First-principles data

According to DFT-LDA, a neutral In vacancy in a sheet of InTe (36-atom cell) (remark: doubtful) has a cell spin magnetic moment of 0.000 Bohr magnetons and a maximum local spin moment of 0.000 Bohr magnetons.